DFT results

Crystal  System  Functional  Remark  Initial-state chemical shift of the Zn 1s binding energy from its mean in the defect-free film [eV]  Change in the atom's initial-state Zn 1s binding energy on introducing the defect [eV]
amorphous multicomponent oxide with In, Ga and Zn cations in a mole ratio of 1:1:2  Zn atom (bonded to 4 O; 3.70 Å from the defect) at an O vacancy (charge 0; the missing O was bonded to 1 Ga and 3 Zn; nearest metals Ga at 1.4 Å, Zn at 1.7 Å, Zn at 1.7 Å, Zn at 2.3 Å and Zn at 3.3 Å)  r²SCAN  not checked against measurements; a learned potential made the glass; with the core hole its sign may differ  -0.01  -0.02
amorphous InZnO_x (In/Zn = 5/1)  Zn atom (neighbours O at 1.95, 2.03 and 2.06 Å; H at 1.67 Å; nearest metal In at 3.01 Å; 1.67 Å from the defect) at an O vacancy holding two H (charge +2; as one H on metal and a hydroxyl; the missing O was bonded to 2 In and 1 Zn; nearest metals Zn at 1.8 Å, In at 2.2 Å, In at 2.5 Å, In at 3.4 Å and In at 3.4 Å)  r²SCAN  not checked against measurements; a learned potential made the glass; without the cell's charged background, about 0.2 eV higher per unit of positive charge; with the core hole its sign may differ  0.94  1.10
amorphous InGaZnO4 quenched at 3 K/ps  Zn atom (neighbours O at 1.97, 2.03 and 2.05 Å; H at 1.62 Å; nearest metal Zn at 2.77 Å; 1.62 Å from the defect) at an O vacancy with one H 2.2 Å away (charge -1; as H on metal; the missing O was bonded to 2 Ga and 1 Zn; the metals nearest to the vacant site are Ga at 1.6 Å, Ga at 1.6 Å, Zn at 2.1 Å, Ga at 3.2 Å and Zn at 3.4 Å)  r²SCAN  not checked against measurements; a learned potential made the glass; metals trap two of the electrons, and in HSE06 such forms are almost never as stable as charge +1; without the cell's charged background, about 0.2 eV higher per unit of positive charge; with the core hole its sign may differ  0.72  0.34
amorphous multicomponent oxide with In, Ga and Zn cations in a mole ratio of 1:3:6  Zn atom (bonded to 4 O; to 5 O without the defect; 2.08 Å from the defect) at an O vacancy (charge 0; the missing O was bonded to 1 In, 1 Ga and 2 Zn; nearest metals In at 1.6 Å, Ga at 1.9 Å, Zn at 2.1 Å, Zn at 2.1 Å and Zn at 3.5 Å)  r²SCAN  not checked against measurements; a learned potential made the glass; with the core hole its sign may differ  0.26  0.55
amorphous InZnO_x (In/Zn = 1/5)  Zn atom (bonded to 4 O; 3.97 Å from the defect) at an O vacancy (charge 0; the missing O was bonded to 4 Zn; nearest metals Zn at 1.7 Å, Zn at 1.7 Å, Zn at 1.8 Å, Zn at 2.4 Å and Zn at 3.2 Å)  r²SCAN  not checked against measurements; a learned potential made the glass; with the core hole its sign may differ  -0.10  -0.07
amorphous GaZnO_x (Ga/Zn = 2/1)  Zn atom (bonded to 4 O; 3.65 Å from the defect) at interstitial H (charge -1; as a hydroxyl; nearest metals Ga at 2.4 Å, Zn at 2.4 Å, Zn at 2.5 Å, Ga at 3.0 Å and Ga at 3.4 Å)  r²SCAN  not checked against measurements; a learned potential made the glass; metals trap two of the electrons; includes a lasting rearrangement of the glass; without the cell's charged background, about 0.2 eV higher per unit of positive charge; with the core hole its sign may differ  -0.45  -0.04
amorphous GaZnO_x (Ga/Zn = 1/5)  Zn atom (bonded to 4 O; 2.45 Å from the defect) at interstitial H (charge +1; as a hydroxyl; nearest metals Zn at 2.4 Å, Zn at 2.5 Å, Zn at 2.6 Å, Zn at 2.8 Å and Zn at 2.8 Å)  r²SCAN  not checked against measurements; a learned potential made the glass; without the cell's charged background, about 0.2 eV higher per unit of positive charge; with the core hole its sign may differ  -0.03  0.08
amorphous In-Ga-Zn oxide (In:Ga:Zn = 1:1:4)  Zn atom (bonded to 4 O; 3.99 Å from the defect) at an O vacancy (charge 0; the missing O was bonded to 3 Zn; nearest metals Zn at 1.6 Å, Zn at 1.7 Å, Zn at 2.1 Å, Zn at 3.0 Å and Zn at 3.0 Å)  r²SCAN  not checked against measurements; a learned potential made the glass; with the core hole its sign may differ  -0.17  -0.03